Calculated properties

At the BLYP level, CsClF2 (space group No. 194) shows a lowest optical phonon at the zone centre (negative if imaginary) of 11.06 cm⁻¹.
At the MACE-MPA-0 (machine-learned potential) level, NaInSnTe4 (space group No. 82) shows a volume of 39 Å³ per atom.
According to hybrid DFT (HSE06), Ba5As2OTe (space group No. 123) (at the lattice parameters of Ba5Sb2OTe) has a calculated band gap of 1.2 eV.
According to hybrid DFT (HSE06), ordered Ta0.5Nb0.5Co2Al (space group No. 123) (remark: doubtful: it includes the strain energy of another functional's geometry) has a formation energy of -0.6 eV per atom.
According to PET-OMat-S (machine-learned potential), Ta5Al2C3 (space group No. 166) has a shear modulus (Hill average) of 124.5 GPa, a Young's modulus (Hill average) of 310.7 GPa, an elastic constant C11 of 354.9 GPa, an elastic constant C12 of 111.9 GPa, an elastic constant C13 of 144.9 GPa and an elastic constant C33 of 329.2 GPa.
According to PET-OMAD-S (machine-learned potential), ordered Ga1.5Al1.5P2N (space group No. 156) has a lowest optical phonon at the zone centre (negative if imaginary) of 51.25 cm⁻¹.
At the hybrid DFT (HSE06) level, Pb3Zn2Sn3S8 (space group No. 8) (at the lattice parameters of Pb3Cd2Sn3S8) shows a calculated band gap of 1.0 eV.
At the rev-vdW-DF2 level, SeO2 (space group P42/mbc) (+2.25% shear strain between [110] and [001]) shows an onset of strong absorption (10 per μm) of 3.762 eV, a reflectance at 589 nm of 16.23 %, a refractive index at 589 nm of 2.349, an extinction coefficient at 589 nm of 0.000, a refractive index at 193 nm of 1.511 and an extinction coefficient at 193 nm of 1.383. Experimentally, unstrained SeO2 (P42/mbc) has a refractive index of 1.76 (at 589 nm).
According to DFT (r2SCAN), KAg2AuS2 (space group No. 15) has a mean distance from the K site to its 18 nearest neighbours of 3.850 Å.
According to hybrid DFT (HSE06), SrB2PtO6 (space group No. 148) has a calculated band gap of 4.0 eV.
According to PET-OMat-S (machine-learned potential), ScAl3BN5 (space group No. 8) has a volume of 10 Å³ per atom.
At the r2SCAN+D4 level, Li3N (space group P6/mmm) (+2% biaxial strain in the (0001) plane) shows an energy relative to the unstrained cell of 4.245 meV/atom and a mean in-plane stress, positive in tension of 2.995 GPa.